Compound; Symmetry; Theory; Remark; Result
Mg2Cu3Ge; P63/mmc, no. 194; MS2; -; volume 14 Å³ per atom
ScMn2Ge4; I4/mmm, no. 139; MACE-MPA-0 (machine-learned potential); doubtful: the cell is unstable against strain in DFT; bulk elastic modulus 79 GPa